Task: estimate the r2SCAN meta-GGA result for the (10-10) hexagonal lutetium iron antimonide Lu6FeSb2 surface (space group P-62m) (terminated by Lu over Sb).
Answer: E_surf 0.98 J/m²